1. PrPd2Ga (Pnma): DFT-r2SCAN ΔEf -0.87 eV/atom